First-principles data

According to r²SCAN, monoclinic SrYAuS3 (P21/m) has an occupation n_4d per Y atom of 1.8, an occupation n_5d per Au atom of 9.6, a centre of gravity of the occupied Au 5d states with respect to the top of the valence band of -4.17 eV, an occupation n_3p per S atom of 4.9 and a centre of gravity of the occupied S 3p states with respect to the top of the valence band of -3.01 eV.
At the r²SCAN+rVV10 level, trigonal Ba6N3Br2Cl (P-3m1) shows an occupation n_5p per Ba atom of 6.0, a centre of gravity of the occupied Ba 5p states with respect to the top of the valence band of -12.62 eV, an occupation n_2p per N atom of 4.8, a centre of gravity of the occupied N 2p states with respect to the top of the valence band of -0.50 eV, an occupation n_4p per Br atom of 5.7 and a centre of gravity of the occupied Br 4p states with respect to the top of the valence band of -4.15 eV.
At the r²SCAN+rVV10 level, orthorhombic Cs2LiAgSe2 (Ibam) shows an occupation n_5p per Cs atom of 5.9, a centre of gravity of the occupied Cs 5p states with respect to the top of the valence band of -8.89 eV, an occupation n_4d per Ag atom of 9.9, a centre of gravity of the occupied Ag 4d states with respect to the top of the valence band of -3.20 eV, an occupation n_4p per Se atom of 5.3 and a centre of gravity of the occupied Se 4p states with respect to the top of the valence band of -1.53 eV.
According to r²SCAN, orthorhombic NiPd3P2 (Ibam) has an occupation n_3d per Ni atom of 8.8, a nickel 3d band centre (filled states only, Fermi level at zero) of -2.98 eV, an occupation n_4d per Pd atom of 9.1, a palladium 4d band centre (filled states only, Fermi level at zero) of -3.74 eV, an occupation n_3p per P atom of 3.6 and a phosphorus 3p band centre (filled states only, Fermi level at zero) of -5.46 eV.
At the r²SCAN level, orthorhombic Y2BiIrO8 (Cmmm) shows an occupation n_4d per Y atom of 1.1, a centre of gravity of the occupied Y 4d states with respect to the top of the valence band of -3.23 eV, an occupation n_6s per Bi atom of 1.2, a centre of gravity of the occupied Bi 6s states with respect to the top of the valence band of -9.35 eV, an occupation n_6p per Bi atom of 1.1 and a centre of gravity of the occupied Bi 6p states with respect to the top of the valence band of -4.57 eV.
According to r²SCAN, triclinic AuRu(PO4)2 (P-1) has an occupation n_2p per O atom of 5.0 and a centre of gravity of the occupied O 2p states with respect to the top of the valence band of -4.57 eV.
At the r²SCAN level, rhombohedral Ca2Ni5Zn12 (R-3m) shows an occupation n_3d per Ni atom of 9.1, a nickel 3d band centre (filled states only, Fermi level at zero) of -1.70 eV, an occupation n_3d per Zn atom of 10 and a zinc 3d band centre (filled states only, Fermi level at zero) of -7.55 eV.
At the r²SCAN+rVV10 level, orthorhombic Ca4Rh (Cmce) shows an occupation n_4d per Rh atom of 9.2 and a rhodium 4d band centre (filled states only, Fermi level at zero) of -1.94 eV.
At the r²SCAN level, triclinic CaMoO3(SeO3) (P-1) shows an occupation n_4d per Mo atom of 3.4, a centre of gravity of the occupied Mo 4d states with respect to the top of the valence band of -4.51 eV, an occupation n_4p per Se atom of 2.1, a centre of gravity of the occupied Se 4p states with respect to the top of the valence band of -4.57 eV, an occupation n_2p per O atom of 4.9 and a centre of gravity of the occupied O 2p states with respect to the top of the valence band of -2.69 eV.
According to r²SCAN+rVV10, BiGaAlSe4 (P4/nnc) has an occupation n_6s per Bi atom of 2.0, a centre of gravity of the occupied Bi 6s states with respect to the top of the valence band of -9.74 eV, an occupation n_6p per Bi atom of 2.5, a centre of gravity of the occupied Bi 6p states with respect to the top of the valence band of -2.31 eV, an occupation n_4s per Ga atom of 1.0 and a centre of gravity of the occupied Ga 4s states with respect to the top of the valence band of -6.74 eV.
At the r²SCAN level, tetragonal LiAc2Pt4Si3 (P-4m2) shows an occupation n_6d per Ac atom of 2.3, an actinium 6d band centre (filled states only, Fermi level at zero) of -3.29 eV, an occupation n_5f per Ac atom of 0.5, an actinium 5f band centre (filled states only, Fermi level at zero) of -3.38 eV, an occupation n_5d per Pt atom of 9.0 and a platinum 5d band centre (filled states only, Fermi level at zero) of -3.80 eV.
According to r²SCAN, hexagonal Zr5Ge3P (P63/mcm) has an occupation n_3p per P atom of 3.6 and a phosphorus 3p band centre (filled states only, Fermi level at zero) of -4.10 eV.
At the r²SCAN level, Cu3Rh3Se8 (R-3m) shows an occupation n_3d per Cu atom of 9.6, a copper 3d band centre (filled states only, Fermi level at zero) of -2.88 eV, an occupation n_4d per Rh atom of 7.9, a rhodium 4d band centre (filled states only, Fermi level at zero) of -2.68 eV, an occupation n_4p per Se atom of 4.4 and a selenium 4p band centre (filled states only, Fermi level at zero) of -3.56 eV.
At the r²SCAN level, tetragonal Ba2Zn4InGe3 (P-4m2) shows an occupation n_5p per In atom of 2.7, an indium 5p band centre (filled states only, Fermi level at zero) of -2.80 eV, an occupation n_4s per Ge atom of 1.7, a germanium 4s band centre (filled states only, Fermi level at zero) of -8.32 eV, an occupation n_4p per Ge atom of 3.9 and a germanium 4p band centre (filled states only, Fermi level at zero) of -2.45 eV.
At the r²SCAN level, forsterite (dimagnesium silicate) (Pnma) shows an occupation n_3p per Si atom of 0.9, a centre of gravity of the occupied Si 3p states with respect to the top of the valence band of -3.88 eV, an occupation n_2p per O atom of 5.3 and a centre of gravity of the occupied O 2p states with respect to the top of the valence band of -2.26 eV.
At the r²SCAN level, triclinic La3RhAg (P-1) shows an occupation n_4d per Ag atom of 9.7 and a silver 4d band centre (filled states only, Fermi level at zero) of -4.92 eV.